Calculated properties

Within r2SCAN+rVV10, the reaction Al-O + H2 → Al-H + H-O of one molecule with one Al-O bond in HfAl2O5 in the amorphous state (at one 1.79 Å bond picked as typical, with the attacked Al bonded to 4 O, and the leaving O to 2 Al and 2 Hf at angles of 107°, 109° and 110° to the bond, at the transition state) (remark: a learned potential made the glass; other bonds change too; the attacked bond doesn't fully break) is found to have an imaginary-mode wavenumber with the rest of the host held rigid of 821 1/cm, an interatomic distance from the attacked Al center to the leaving-group O of 2.05 Å, an Al–H distance (attacked atom to the molecule's attacking atom) of 1.85 Å, an interatomic distance between the reacting molecule's attacking H and the migrating H of 1.02 Å and a r(leaving O···transferred H) of 1.19 Å. The reaction Zr-O + HBr → Zr-Br + H-O of one molecule with one Zr-O bond in amorphous ZrO2 (at one 1.96 Å bond picked for a low transition state, with the attacked Zr bonded to 6 O, and the leaving O to 2 Zr at an angle of 146° to the bond, at the transition state) was studied in r2SCAN+rVV10 (remark: a learned potential made the glass; other bonds change too), where its imaginary-mode wavenumber with the rest of the host held rigid equals 403 1/cm, its interatomic distance from the attacked Zr center to the leaving-group O equals 2.13 Å, its interatomic distance from the attacked Zr center to the Br of the reacting molecule equals 2.96 Å, its separation between the incoming molecule's Br and the transferred H equals 1.48 Å and its r(leaving O···transferred H) equals 1.64 Å. The reaction Si-H + HBr → Si-Br + H2 of one molecule with one Si-H bond in amorphous SiC:H dielectric whose H atomic fraction is 42% (represented by Si40C44H60) (at one 1.49 Å bond picked as typical, with the attacked Si bonded to 2 H and 2 C, and the leaving H to 1 Si, at the transition state) was studied in r2SCAN+rVV10 (remark: the glass is a bond-switching model), where its imaginary-mode wavenumber with the rest of the host held rigid equals 305 1/cm, its interatomic distance from the attacked Si center to the leaving-group H equals 2.09 Å, its interatomic distance from the attacked Si center to the Br of the reacting molecule equals 3.02 Å, its separation between the incoming molecule's Br and the transferred H equals 2.28 Å and its distance d between the departing hydrogen and the hydrogen being transferred equals 0.79 Å. Within r2SCAN+rVV10, the reaction Si-N + H2 → Si-H + H-N of one molecule with one Si-N bond in Si4O5N2 in the amorphous state (TS, typical Si–N bond of 1.71 Å, attacked Si: 1 O, 3 N, leaving N: 3 Si at 113°, 119° to the bond) (remark: a learned potential made the glass; the attacked bond doesn't fully break) is found to have an imaginary-mode wavenumber with the rest of the host held rigid of 1370 1/cm, an interatomic distance from the attacked Si center to the leaving-group N of 1.86 Å, a Si–H distance (attacked atom to the molecule's attacking atom) of 1.67 Å, an interatomic distance between the reacting molecule's attacking H and the migrating H of 1.15 Å and a r(leaving N···transferred H) of 1.22 Å. The reaction Si-F + H2S → Si-SH + HF of one molecule with one Si-F bond in 7 at.% F-doped silica glass (SiOF) modeled as Si36F8O68 (at one 1.58 Å bond picked for a low transition state, with the attacked Si bonded to 1 F and 3 O, and the leaving F to 1 Si, at the transition state) was studied in r2SCAN+rVV10 (remark: the glass is a bond-switching model), where its imaginary-mode wavenumber with the rest of the host held rigid equals 635 1/cm, its interatomic distance from the attacked Si center to the leaving-group F equals 1.95 Å, its interatomic distance from the attacked Si center to the S of the reacting molecule equals 2.31 Å, its separation between the incoming molecule's S and the transferred H equals 1.52 Å and its r(leaving F···transferred H) equals 1.28 Å. Within r2SCAN+rVV10, the reaction Nb-O + H2 → Nb-H + H-O of one molecule with one Nb-O bond in Nb2O5 in the amorphous state (at the TS for cleavage of one typical Nb–O bond (length 1.86 Å, Nb–O–Nb angle 145°, Nb center bound to 6 O, departing O to 2 Nb)) (remark: a learned potential made the glass; other bonds change too; reducing the cations instead may be far more favourable; the attacked bond doesn't fully break) is found to have an imaginary-mode wavenumber with the rest of the host held rigid of 873 1/cm, an interatomic distance from the attacked Nb center to the leaving-group O of 2.30 Å, a Nb–H distance (attacked atom to the molecule's attacking atom) of 1.97 Å, an interatomic distance between the reacting molecule's attacking H and the migrating H of 0.99 Å and a r(leaving O···transferred H) of 1.22 Å.